Computed values

WMo3 (P2/m), +2.4% uniaxial strain along [001] / r²SCAN / theoretical electronic band gap 0.0 eV
NbMnP (Pnma) / MACE-MPA-0 (machine-learned potential) / V/N 13 Å^3/atom
HfZr (P-6m2), -1.5% biaxial strain in the (0001) plane / PET-OMat-S (machine-learned potential) / E_strain 5.963 meV atom⁻¹ / mean biaxial stress (tension positive) -2.802 GPa
WC-type NbN / GGA-PBE / lowest ω_opt(Γ) (< 0 if imaginary) 503.7 cm⁻¹